First-principles data

With r²SCAN+rVV10, we obtain for a bilayer of MoSSe (S-Mo-Se from the bottom) on MoSSe (Se-Mo-S from the bottom) in AbA BcB stacking (sites lettered from the bottom, anions in capitals) (remark: not checked against measurements) an electron transfer from the bottom layer to the top layer of 2.11 ×10¹² cm⁻².
Calculations on an R-stacked bilayer of trigonal prismatic WS2 with the top-layer anions directly above the bottom-layer metal atoms (biaxial strain of -2%, stacking sequence read from the bottom up, capital letters denote anions) with r²SCAN+rVV10 (remark: not checked against measurements) yield an electron transfer from the bottom layer to the top layer of 1.43 ×10¹² cm⁻².
With r²SCAN+rVV10, we obtain for an R-stacked bilayer of trigonal prismatic MoS2 with the top-layer anions directly above the bottom-layer metal atoms (compressive normal stress of 8 GPa across the layers, letters run bottom to top, capital letters denote anions) (remark: not checked against measurements) an electron transfer from the bottom layer to the top layer of 5.51 ×10¹² cm⁻².